Calculated properties

Q: What does SevenNet-0 (machine-learned potential) give for Hf₂Ti₂N₄SO [No. 38] (remark: doubtful: the cell and its end members may not have kept one structure)?
A: The formation energy referenced to the I4mm phases of HfTiN₂O and HfTiN₂S is 56.88 meV atom⁻¹.